DFT results

Cr6IrRh (Pm-3)
functional: PET-OMat-S (machine-learned potential)
lowest optical phonon frequency at Γ (imaginary shown as negative): 111.8 cm^-1

B2SbAs (P3m1)
functional: hybrid DFT (HSE06)
ρ_calc: 5.770 g/cm^3
mean nearest-neighbour (NN) spacing: 2.119 Å

ordered In₂SSe₀.₅Te₁.₅ (Imm2, no. 44), with the lattice vectors of Sb₄S₂SeTe₃
functional: DFT (r2SCAN)
DOS within ~0.2 eV of EF: 0.449 states/eV per atom

TiPtAu (I4mm, no. 107)
functional: DFT-PBEsol
theoretical E_gap: 0.00 eV

Ti₃Ni₅Al₄ (Pmm2, no. 25)
functional: DFT-PBEsol
ρ_calc: 5.800 g/cm^3
mean nearest-neighbour (NN) spacing: 2.514 Å
cell length a: 3.090 Å
cell length b: 4.051 Å
unit-cell parameter c: 12.47 Å
mean radius of the first coordination shell around the nickel site: 2.668 Å

NiPtAl₂ (P4/mmm, no. 123), [100]–[001] shear strain: +4.5%
functional: PBEsol+DMFT
long-time d-shell moment in the paramagnet (maximum over sites): 0.063 μB
highest instantaneous on-site magnetic moment of the d electrons: 0.946 μB
quasiparticle mass enhancement: 1.129

NbPd (P4/nmm, no. 129)
functional: HISS
elastic stiffness coefficient c13: 161.9 GPa
elastic stiffness coefficient c33: 288.8 GPa
elastic stiffness coefficient c44: 111.8 GPa
polycrystalline Poisson's ratio ν (Hill average): 0.374

C₈H₆I₄ (P1̄, no. 2)
functional: r²SCAN+D4
hole conductivity effective mass (directional harmonic mean): 1.233 mₑ

Nb₆WPd (I4/mmm, no. 139)
functional: SevenNet-0 (machine-learned potential)
elastic stiffness coefficient c44: 10.23 GPa
polycrystalline Poisson's ratio ν (Hill average): 0.461
polycrystalline longitudinal elastic wave velocity vl: 4.711 km s⁻¹
transverse acoustic velocity vT in polycrystalline form: 1.274 km s⁻¹
elastic-constant Debye temperature TD: 166.3 K

TlFeSe₂ (C2/m, no. 12), uniaxial strain ∥ [010]: -1%
functional: DFT-PBEsol
remark: not the ground state; doubtful
DOS within ~0.2 eV of EF: 0.614 states/eV per atom
strain energy Es: 0.737 meV/atom
uniaxial stress σ (positive in tension): -1.003 GPa

WMo2VSe8 (P3m1)
functional: PBEsol+SOC
DOS within ~0.4 eV of EF: 0.185 states/eV per atom
largest atomic spin magnetic moment: 0.906 μB
maximum absolute m_orb over all atomic sites: 0.003 μB

Sn4Ge10SiC (P1), -2.25% biaxial strain in the (001) plane
functional: hybrid DFT (HSE06)
theoretical minimum vertical band gap: 0.174 eV

Pt₂Al₃ (P6₃/mmc, no. 194), at p = 6 GPa
functional: DFT (LDA)
volume per atom: 16.0 Å³/atom

ordered In₀.₅Ga₀.₅Cl₃ (C2, no. 5), with the lattice vectors of InAlCl₆
functional: HSE06+D3
mean nearest-neighbour (NN) spacing: 2.390 Å
mean bond length between the Ga site and its 6 nearest neighbours: 2.372 Å

Ti₄RuFe₃ (I4/mmm, no. 139), at p = 4 GPa
functional: MACE-MPA-0 (machine-learned potential)
volume per atom: 13.1 Å³/atom

Na3Ba3Sb2Bi (P-62m)
functional: DFT (LDA)
electron band mass: 0.20 mₑ